First-principles data

gaseous Sn(tBu)(NMe2)⁺, doublet, cation of: (tert-butyl)(dimethylamido)tin
functional: ωB97X-D3(BJ)
ZPE: 5.514 eV

half-Heusler ZrNiBi, r2SCAN-optimized geometry
functional: HSE06 + Boltzmann transport with a constant relaxation time
remark: the same calculation in r2SCAN missed its lab check on Hall coefficients for a constant mean free path
ordinary low-field Hall coefficient R_H at 295 K (negative for electrons): -3.06 ×10⁻¹⁰ m³/C

bare amorphous Al2O3, HfCl4 adsorbed on a full inhibitor layer of (dimethylamino)trimethylsilane (bound by SiMe3(NMe2) → SiC4H12N* + CH3*; 0.9 per nm²), 1.11 nm² cell
functional: r2SCAN+rVV10
remark: one patch of a glass that a learned potential made
closest Cl···Al contact, Cl of the molecule to Al of the surface: 2.26 Å
closest Hf···O contact, Hf of the molecule to O of the surface: 2.06 Å
height of the precursor Hf atom above the topmost heavy atom of the undisturbed layer: -2.3 Å
Q_Bader(adsorbate): -0.32 e

H at an interstitial site in amorphous In-Ga-Zn oxide (In:Ga:Zn = 2:1:3 at. ratio), 162-atom supercell, sample 3, E_F at the CBM, referenced to ½H2
functional: HSE06 (relaxed in HSE06)
remark: a learned potential made the glass; not checked against measurements; includes a lasting rearrangement of the glass
formation energy of the charge -1 defect at its most stable site as an OH group with two electrons trapped alongside: 0.20 eV

Mo (110), bare, reaction MoO2Cl2 → MoO2Cl* + Cl* at a full inhibitor layer of 3-hexyne (bound by hexyne → C6H9* + ½ H2; 3.3 per nm²), lateral cell area: 1.54 nm²
functional: optB88-vdW//r2SCAN+rVV10
remark: not checked against measurements
final-state energy with products adsorbed, relative to reactants at infinite separation: -2.29 eV

amorphous 1:1:4 indium-gallium-zinc oxide, Zn atom (bonded to 4 O at 1.98 to 2.08 Å), melt-quench model no. 1, without defects
functional: LAK on r2SCAN geometries
remark: such values missed their lab check; a learned potential made the glass
⁶⁷Zn C_Q: 37.0 MHz

Si0.5Ge0.5(100)-(2×1), with one Cl on each dimer atom, surface Si atom (bonded to Cl, 2 Si and Ge; 2.1 Å below the surface's top heavy atom)
functional: HSE06 ΔSCF on r2SCAN+rVV10 geometries
remark: one random arrangement of the alloy
Si 2p3/2 CEBE (vs. vacuum, calibrated to one measured line): 106.20 eV
ΔBE(Si 2p3/2) vs. the substrate peak: 0.76 eV

hexagonal germanium oxide, chromium on the germanium site
functional: DFT-HSE06
shortest Cr–O bond length, q = +2: 1.62 Å
Cr off-site displacement, q = +2: 0.05 Å
shortest Cr–O bond length, q = +1: 1.68 Å
Cr off-site displacement, q = +1: 0.02 Å
shortest Cr–O bond length, q = 0: 1.75 Å
Cr off-site displacement, q = 0: 0.00 Å

SiMe3(NMe2) adsorbed on bare α-quartz SiO2(0001), closed by siloxane bridges, not dissociated, surface concentration 0.70E14 cm-2
functional: RPA+rSE@PBEsol//r2SCAN+rVV10
remark: not checked against measurements
adsorption energy (negative if bound): -0.46 eV

gas-phase abstraction Ru(EtCp)2 + CH3 → Ru(cyclo[C(CHCH3)CHCHCHCH])(EtCp) + CH4
functional: PBE0-D3(BJ)//ωB97X-D3(BJ)
remark: the same calculation in ωB97M-V missed its lab check on transition metals' reaction enthalpies
ΔH of reaction at 298 K: -65.8 kJ/mol

orthorhombic molybdenum mononitride [Pnma], silver on the nitrogen site
functional: DFT-r2SCAN
Ag Bader charge: -0.58 e
Ag site moment, m(Ag): 0.0 μ_B
relaxation volume: 14.5 Å^3
minimum Ag-Mo distance: 2.43 Å
minimum Ag-N distance: 2.83 Å

non-crystalline In2O3, O atom (bonded to 4 In; 2.60 Å from the defect) at interstitial H (charge +1; as a hydroxyl; nearest metals In at 2.5 Å, In at 2.6 Å, In at 2.9 Å, In at 3.1 Å and In at 3.3 Å)
functional: LAK on r2SCAN geometries
remark: such values missed their lab check; a learned potential made the glass; the structure isn't a minimum in HSE06
¹⁷O NMR quadrupolar coupling parameter C_Q: -2.33 MHz